LaIrSbO<sub>6</sub> in No. 149, ε<sub>biax</sub> = -4.5% in the (0001) plane
functional: LDA (VWN)
net spin moment: 0.11 Bohr magnetons per atom

SrRuFeO<sub>6</sub> (strontium ruthenium iron oxide) in No. 163, ε<sub>biax</sub> = -1.5% in the (0001) plane
functional: DFT-HSE06
net spin moment: 0.67 Bohr magnetons per atom

Sr<sub>2</sub>LuRuO<sub>6</sub> (strontium lutetium ruthenium oxide) in No. 123
functional: DFT-HSE06
remark: not the ground state
net spin moment: 0.27 Bohr magnetons per atom

intermetallic CrMnPd<sub>6</sub> in No. 123
functional: GAM
net spin moment: 0.98 Bohr magnetons per atom